Computed values

Q: What does HSE06@PBE give for Rb2Pt3S4 (Fmmm) (-2% biaxial strain parallel to (001))?
A: The theoretical energy band gap is 2.34 eV.

Task: estimate the HISS result for Pd4Cu3Sn2 (C2/m) (+2% biaxial strain parallel to (100), zero out-of-plane strain).
Answer: DOS within ~0.2 eV of EF 0.212 states/eV per atom, strain energy 12.01 meV per atom and mean in-plane stress (negative in compression) 5.944 GPa

Q: What does GLLB-SC give for K4HgP2 (R-3m) (+1% biaxial strain parallel to (11-20)) (remark: doubtful)?
A: The orientationally averaged effective hole mass (harmonic average) is 3.172 m_0.

Task: estimate the TM result for PtCu3 (Pm-3m) (-1% biaxial strain parallel to (110)).
Answer: DOS within ~0.2 eV of EF 0.472 states/eV per atom

Q: What does r2SCAN meta-GGA give for HfZr2VN4 (C2) (ferromagnetic)?
A: The volume is 11.4 Å^3/atom.

Task: estimate the WC result for NaMgAsO4 (I-4).
Answer: theoretical minimum direct energy gap 4.035 eV

Q: What does OFR2 give for Pt8Ge (I4/mmm)?
A: The DOS within ~0.2 eV of EF is 1.031 states/eV per atom.

Q: What does DFT (PBEsol) give for MgZn5O6 (C222) (+1.6% biaxial strain parallel to (010), zero out-of-plane strain) (remark: doubtful: the pseudopotential, basis or grid may have caused an error)?
A: The effective mass of electrons is 0.17 m_0.

Task: estimate the DFT (PBEsol) result for Mn5Ge (R32) (remark: not the ground state).
Answer: formation energy per atom -0.04 eV/atom

Task: estimate the GAM result for ordered In0.4Ga0.6As0.4Sb0.6 (R3m) (+0.8% biaxial strain parallel to (0001)).
Answer: theoretical energy band gap 0.00 eV

Task: estimate the LDA (VWN) result for CaPt4Ag (F-43m) (remark: doubtful).
Answer: DOS within ~0.2 eV of EF 0.542 states/eV per atom

Task: estimate the LAK result for Cr4Al (I4/m).
Answer: DOS within ~0.2 eV of EF 0.597 states/eV per atom